First-principles data

Rb interstitial in a-InGaZnO4, net charge +1, mean of per-cell minimum-energy sites
functional: r2SCAN meta-GGA
remark: a learned potential made the glass
Bader charge of Rb: 0.83 e
net spin moment: 0 μB

an extra Rb atom in hydrogenated amorphous silicon carbonitride (SiCN:H) with 39% H, charge +1, mean over cells
functional: r2SCAN meta-GGA
remark: the glass is a bond-switching model
Bader charge of Rb (at the transition state of migration): 0.89 e
net spin moment (at the transition state of migration): 0 μB
distance from Rb to its nearest atom (at the transition state of migration): 2.49 Å
strain energy of the glass (at the transition state of migration): 0.40 eV

interstitial Rb atom in organosilicate glass (SiCOH) with 25% CH2 bridges, q = +1, cell-to-cell mean
functional: r2SCAN meta-GGA
remark: the glass is a bond-switching model
Bader charge of Rb (at the start of migration): 0.93 e
net spin moment (at the start of migration): 0 μB
distance from Rb to its nearest atom (at the start of migration): 2.85 Å
strain energy of the glass (at the start of migration): 0.21 eV